* HfSiO4 (space group I4_1/amd), V_O, charge 0, atom: O with 1 Si at 1.65 Å and 2 Hf at 2.12 to 2.22 Å, 2.4 Å from the defect: r²SCAN (remark: the vacancy's electrons may be shared out unevenly) ground-state q_Bader(O) -1.49 e, shift in the QTAIM atomic charge of O from its value in the defect-free crystal -0.01 e
* amorphous Ga-Zn oxide (Ga:Zn = 1:5), Zn atom (bonded to 4 O; 3.52 Å from the defect) at an O vacancy (charge 0; the missing O was bonded to 4 Zn; nearest metals Zn at 1.5 Å, Zn at 1.7 Å, Zn at 2.0 Å, Zn at 2.1 Å and Zn at 2.8 Å): LAK on r2SCAN geometries (remark: such values missed their lab check; a learned potential made the glass) ⁶⁷Zn NQCC (C_Q) -17.8 MHz
* bare wurtzite ZnO(10-10), ordered monolayer of the phosphonic acid C12H27O3P (R-PO(OH)2 → RPO3H* + H*, R = dodecyl, H* on a surface anion): optB88-vdW on rev-vdW-DF2 geometries (remark: this kind of calculation missed its lab check; at one density or more, a proton has passed between the heads, so the equation gives their average form; at one density or more, protons moved, so the layer isn't quite the equation's product) packing density with the lowest energy per molecule among 2.39, 2.98 and 3.98 2.39 molecules/nm²
* TiN (100), bare, reaction Mo(NtBu)2(NMe2)2 → Mo(NtBu)2(NMe2)* + NMe2* (Mo(NtBu)2(NMe2)2 = bis(tert-butylimido)bis(dimethylamido)molybdenum) at a full inhibitor layer of trimethoxy(propyl)silane (bound by Si(nPr)(OMe)3 → SiC5H13O2* + CH3O*; 1.7 per nm²), less one molecule per cell,, 1.78 nm² supercell, gas pressure 10 Pa: transition-state theory on optB88-vdW//r2SCAN+rVV10 (remark: not checked against measurements; from a constrained structure, not a true saddle; with estimated vibrations) log10[k(250 °C)/s⁻¹] for the adsorbed precursor state reacting -1.8
* gas-phase reaction RuCpEt(CO)2 + NH3 → RuCp(NH2)(CO)2 + C2H6: transition-state theory on PBE0-D3(BJ) (remark: not checked against measurements; the barrier from the reactants' complex may be much higher) log10 of the effective first-order rate constant in s⁻¹ for 100 Pa of coreactant at 200 °C -22.7, log10 of the effective first-order rate constant in s⁻¹ for 100 Pa of coreactant at 300 °C -18.3, log10 of the effective first-order rate constant in s⁻¹ for 100 Pa of coreactant at 400 °C -15.1
* CH2CH adsorbate on an ε-TaN(10-11) slab with N termination: r2SCAN+rVV10//rev-vdW-DF2 (remark: the same calculation in rev-vdW-DF2 missed its lab check) formation energy ΔE_f with respect to gaseous CH4 and H2 0.81 eV
* one Al atom on free-standing graphene with a single C vacancy: rev-vdW-DF2 on r2SCAN+rVV10 geometries (remark: not checked against measurements; leaving the opening costs more) cross-layer diffusion barrier starting at the landing site 1.60 eV
* N2H4* → NH2NH* + H* on Mo(110) already carrying 2.7 × 10¹⁴ CH2CHCH2/cm², surface cell area 1.12 nm²: harmonic transition-state theory on RPBE//rev-vdW-DF2 (remark: any barrier to entering the layer is left out) log10(reaction probability per collision from the gas) at 300 °C, site blocking by the layer ignored -6.3
* h-BN (space group P63/mmc), interstitial Ta: DD-RSH-CAM (remark: a lower state may be missing; this method missed its lab check) lowest charge state that is stable -1 e
* intermetallic SrPt2 (space group Fd-3m), r2SCAN-optimized geometry: HSE06 mean Fermi velocity v_F 5.58 ×10⁵ m/s
* the gas-phase dissociative ionization e⁻ + VCl → V + Cl⁺ + 2 e⁻: r2SCAN-D4//ωB97X-D3(BJ) (remark: not checked against measurements; a ground state's spin is unsure) E_th (thermochemical, 0 K) 17.96 eV
* H atom elimination from AlHI upon gas-phase electron capture to leave the AlI⁻ anion: B2GP-PLYP-D3(BJ)//ωB97X-D3(BJ) (remark: not checked against measurements) E_th (thermochemical, 0 K) 1.10 eV